According to r2SCAN, Cs2Ba2O3 (R-3m) has a bulk modulus of 19 GPa.
According to r2SCAN+U, Fe9O10 (P-1) has a bulk modulus of 160 GPa.
At the r2SCAN level, NaBi (P4/mmm) shows a bulk modulus of 32 GPa.
At the r2SCAN level, Ca2Pd4Ge3 (Cmce) shows a bulk modulus of 106 GPa.